* Rb4K2SbAs (P-6m2): r2SCAN+rVV10 mean atoms-in-molecules (AIM) basin volume for Rb 34.8 Å³, mean atoms-in-molecules (AIM) basin volume for K 27.8 Å³, mean atoms-in-molecules (AIM) basin volume for Sb 75.9 Å³, mean atoms-in-molecules (AIM) basin volume for As 67.7 Å³
* antiperovskite La3InN (Pm-3m): r2SCAN+rVV10 wavelength at the reflectance minimum 520 nm, dip reflectance 46 %
* Pd2Pt3Ge2 (C2/m): DFT (r2SCAN) EFG V_zz (Pd) -2.60 ×10²¹ V/m², Pd-site field-gradient asymmetry parameter 0.23, abs(C_Q) for Pd 41.5 MHz, max. NQR freq. (Pd) 12.3 MHz, EFG V_zz (Ge) 5.48 ×10²¹ V/m², Ge-site field-gradient asymmetry parameter 0.45
* KTlTaBr6 (P-31c): r2SCAN+rVV10 EFG V_zz (Ta) 25.8 ×10²¹ V/m², Ta-site field-gradient asymmetry parameter 0.10, abs(C_Q) for Ta 1975 MHz, max. NQR freq. (Ta) 423 MHz, EFG V_zz (Br) 19.0 ×10²¹ V/m², Br-site field-gradient asymmetry parameter 0.62